Calculated properties

When orthorhombic AlO6Pb2Ta (Pmm2) (using the ScPb2TaO6 cell parameters) is calculated with DFT-PBE (remark: doubtful), the directionally averaged hole effective mass (harmonic mean) is 0.669 m₀.

When orthorhombic O6PbSrTi2 (Pmm2) is calculated with DFT-PBE (remark: doubtful), the directionally averaged hole effective mass (harmonic mean) is 1.450 m₀.

We ran DFT-r2SCAN on rhombohedral ordered Ga0.5Al0.5Sb (R3m) and found that its directionally averaged hole effective mass (harmonic mean) is 0.113 m₀, its Voigt–Reuss–Hill shear modulus is 32.62 GPa, its polycrystalline Young's modulus (Hill) is 81.62 GPa, its elastic tensor component C11 is 104.0 GPa and its elastic tensor component C12 is 32.75 GPa.

We ran DFT-PBEsol on tetragonal ordered CaHf0.5Zr0.5O3 (P4/mmm) (remark: doubtful) and found that its directionally averaged hole effective mass (harmonic mean) is 1.267 m₀.

When monoclinic ordered GeSe0.5Te0.5 (Cm) ((010)-plane biaxial strain: -1%) is calculated with DFT-PBEsol (remark: doubtful: the gap is so narrow that the bands may be inverted), the directionally averaged hole effective mass (harmonic mean) is 0.082 m₀.

When tetragonal ordered Mg0.75Cd0.125Zn0.125O (P4/mmm) (+2% axial strain along [001] at fixed cross-section) is calculated with DFT-PBEsol (remark: doubtful), the directionally averaged hole effective mass (harmonic mean) is 0.632 m₀.

We ran mBJ on monoclinic N2ScY (C2/m) and found that its directionally averaged hole effective mass (harmonic mean) is 0.409 m₀.

When trigonal ordered W0.25Mo0.75Se1.25Te0.75 (P3m1) is calculated with DFT (LDA), the directionally averaged hole effective mass (harmonic mean) is 1.183 m₀.

We ran PBE+D3(BJ) on rhombohedral SSb2SeTe (R3m) ((0001)-plane biaxial strain: +0.75%) and found that its directionally averaged hole effective mass (harmonic mean) is 0.191 m₀, its E(ε) − E(0) is 0.813 meV atom⁻¹ and its average in-plane stress (σxx + σyy)/2 (tensile > 0) is 0.657 GPa.

When Sc4InN5 (I4/mmm) is calculated with DFT-PBE (remark: doubtful: the gap is so narrow that the bands may be inverted), the directionally averaged hole effective mass (harmonic mean) is 0.371 m₀.

We ran vdW-DF-cx on monoclinic AlGa2N3 (Cc) ((001)-plane biaxial strain: -1%) and found that its directionally averaged hole effective mass (harmonic mean) is 0.481 m₀.

We ran DFT-PBEsol on tetragonal KMgSb (P4/nmm) (-4.5% biaxial strain in (001), no Poisson relaxation) and found that its directionally averaged hole effective mass (harmonic mean) is 0.455 m₀.

We ran DFT-PBE on tetragonal LLTO (LaLiO6Ti2) (remark: doubtful) and found that its directionally averaged hole effective mass (harmonic mean) is 1.264 m₀.

We ran DFT (LDA) on trigonal C8Si7Ti (P3m1) (-4.5% biaxial strain in (0001), no Poisson relaxation) and found that its directionally averaged hole effective mass (harmonic mean) is 0.879 m₀, its E(ε) − E(0) is 87.48 meV atom⁻¹ and its average in-plane stress (σxx + σyy)/2 (tensile > 0) is -32.32 GPa.

We ran DFT (LDA) on ScInAl2O6 (P-3m1) and found that its directionally averaged hole effective mass (harmonic mean) is 1.573 m₀.

When orthorhombic H2Sr ((001)-plane biaxial strain: -2.4%) is calculated with TPSS, the directionally averaged hole effective mass (harmonic mean) is 3.006 m₀.

We ran DFT-PBEsol on rhombohedral AlB3N2P2 (R3m) (pressurized to 9 GPa) and found that its directionally averaged hole effective mass (harmonic mean) is 0.394 m₀.

We ran DFT-PBEsol on orthorhombic ordered AlAs0.5Sb0.5 (Pmn2_1) (ε_[010] = -1.5%, uniaxial) and found that its directionally averaged hole effective mass (harmonic mean) is 0.321 m₀, its E(ε) − E(0) is 1.722 meV atom⁻¹ and its uniaxial tensile stress (negative in compression) is -1.400 GPa.

We ran optB88-vdW on rhombohedral HfO3Zn (R3c) and found that its directionally averaged hole effective mass (harmonic mean) is 2.442 m₀.

We ran DFT (LDA) on monoclinic ordered Zr0.5Ti0.5O2 (P2_1) (remark: doubtful) and found that its directionally averaged hole effective mass (harmonic mean) is 1.600 m₀.

When AlBN2 (Pmma) is calculated with DFT-r2SCAN (remark: doubtful), the directionally averaged hole effective mass (harmonic mean) is 1.913 m₀.

When tetragonal ordered PbZr0.5Hf0.5O3 (P4mm) (+1% biaxial strain in (001), no Poisson relaxation) is calculated with DFT-PBE, the directionally averaged hole effective mass (harmonic mean) is 0.678 m₀, the E(ε) − E(0) is 2.501 meV atom⁻¹ and the average in-plane stress (σxx + σyy)/2 (tensile > 0) is 3.034 GPa.

We ran PBE+D3(BJ) on GeSi3O8 (C2) (+1.6% biaxial strain in the (001) plane, other dimensions held) and found that its directionally averaged hole effective mass (harmonic mean) is 2.422 m₀.

We ran optB88-vdW on trigonal ordered W0.5Mo0.5SeTe (P3m1) ((0001)-plane biaxial strain: -1%) and found that its directionally averaged hole effective mass (harmonic mean) is 1.161 m₀, its E(ε) − E(0) is 2.915 meV atom⁻¹ and its average in-plane stress (σxx + σyy)/2 (tensile > 0) is -1.879 GPa.